Computed values

- cubic ThGe(100) on top of cubic Cu(111), fit 2: r2SCAN+rVV10 interfacial work of separation 2.52 J/m², shortest nearest-neighbour distance across the interface 2.44 Å, work function of ThGe minus that of Cu -1.01 eV
- cubic Al(110) on top of trigonal La2O2S(0001), fit 3: r2SCAN+rVV10 (remark: this method failed a lab check: work of separation) interfacial work of separation 0.941 J/m²
- cubic Au(100) on top of cubic ScN(100): r2SCAN+rVV10 (remark: this method failed a lab check: work of separation) interfacial work of separation 1.27 J/m²
- bilayer ZrS3: r2SCAN+rVV10 (remark: this method failed a lab check: work of separation) work of adhesion 0.321 J/m²
- TlPbBiMg3In2O12 in R3, No. 146: r2SCAN mean atomic volume 12.3 Å³/atom
- Pnma CaTiO3(100) on I-42d CuAlS2(110): r2SCAN+rVV10 interfacial work of separation 1.30 J/m², shortest nearest-neighbour distance across the interface 1.78 Å, interface dipole potential -1.61 eV
- junction between Hg0.0625Zn0.9375Te and MgS0.9375Se0.0625 (substrate: InP(001)): HSE06 with spin–orbit coupling electron barrier from Hg0.0625Zn0.9375Te into MgS0.9375Se0.0625 -0.0372 eV, hole barrier from Hg0.0625Zn0.9375Te into MgS0.9375Se0.0625 2.34 eV, computed band gap of Hg0.0625Zn0.9375Te 1.81 eV, computed band gap of MgS0.9375Se0.0625 4.12 eV
- Ge(111) with a PdSi overlayer: r2SCAN with HSE06 band edges φBn 0.668 eV, φBp -0.0153 eV
- Fm-3m Ag(100) on Fm-3m K2Te(111), fit 3: r2SCAN+rVV10 (remark: this method failed a lab check: work of separation) interfacial work of separation 0.412 J/m²
- tetragonal NbPd3(001) on top of tetragonal GeO2(100), fit 2: r2SCAN+rVV10 (remark: this method failed a lab check: work of separation) interfacial work of separation 2.82 J/m²
- Imm2 SrSi6N8(100) on Pnma ScAlO3(110): r2SCAN+rVV10 with HSE06 band edges hole barrier from SrSi6N8 into ScAlO3 1.54 eV, electron barrier from ScAlO3 into SrSi6N8 -0.550 eV
- Fm-3m Ir(111) on Pm-3m TmTl(111): r2SCAN+rVV10 interfacial work of separation 3.96 J/m², shortest nearest-neighbour distance across the interface 2.67 Å, work function of Ir minus that of TmTl 2.57 eV
- rhombohedral GaF3(10-14)/cubic Ge(110) heterostructure: r2SCAN+rVV10 with HSE06 band edges hole barrier from GaF3 into Ge -6.47 eV, electron barrier from Ge into GaF3 0.618 eV
- C2/c Lu2SiO5(20-1) on Pnma SnSe(100): r2SCAN+rVV10 interfacial work of separation 0.552 J/m², shortest nearest-neighbour distance across the interface 2.37 Å, interface dipole potential -0.0698 eV
- CsY3ThNi3C9 in Pmn21, No. 31: r2SCAN net spin moment 0.00 μ_B/atom
- cubic KCl(100) on top of cubic CsF(100), fit 2: r2SCAN+rVV10 interfacial work of separation 0.181 J/m², shortest nearest-neighbour distance across the interface 2.81 Å, interface dipole potential 0.677 eV